DFT results

* Pt4In, (100) film, about 9 Å thick ({310} on the underlying cubic axes): r²SCAN density of states within about 0.2 eV of the Fermi level 0.791 states/eV per atom
* BaSi2(10-11) surface (#191), 11.6 Å slab: r²SCAN (remark: doubtful) density of states within about 0.2 eV of the Fermi level 0.412 states/eV per atom
* GaTa4GeC2 (#187): SOGGA density of states within about 0.2 eV of the Fermi level 0.362 states/eV per atom
* SnNi2BaSb(100) surface (#129), 9.0 Å slab: PBEsol (remark: doubtful) density of states within about 0.2 eV of the Fermi level 0.847 states/eV per atom
* Rh2Ta(001) surface (#62), 12.3 Å slab: PBEsol density of states within about 0.2 eV of the Fermi level 0.550 states/eV per atom
* NbV3Te8 (R-3m), sheet, 1 layer: BEEF-vdW density of states within about 0.2 eV of the Fermi level 0.583 states/eV per atom, spin polarisation near the Fermi level 39.25 %, largest spin moment on one atom 1.256 μB
* Ti2O3, slab model of the (11-20) surface, thickness ≈ 8 Å, Se substituted for the outermost O: PBEsol density of states within about 0.2 eV of the Fermi level 0.541 states/eV per atom
* In3CuPt2La3 (#189): PBEsol density of states within about 0.2 eV of the Fermi level 0.618 states/eV per atom
* Pt8Ir(001) surface (#139), 3.9 Å slab: HSE06 density of states within about 0.2 eV of the Fermi level 0.946 states/eV per atom
* CuRh4 (#87): PBEsol density of states within about 0.2 eV of the Fermi level 1.150 states/eV per atom, shear modulus (Hill average) 131.7 GPa, Young's modulus (Hill average) 339.4 GPa, elastic constant C11 410.6 GPa, elastic constant C12 185.7 GPa, elastic constant C13 204.8 GPa
* VPt (P4/mmm), (101) surface, 11.0 Å film: r²SCAN density of states within about 0.2 eV of the Fermi level 0.901 states/eV per atom
* Y3CTe(110) surface (#63), 14.6 Å slab: PBEsol density of states within about 0.2 eV of the Fermi level 0.855 states/eV per atom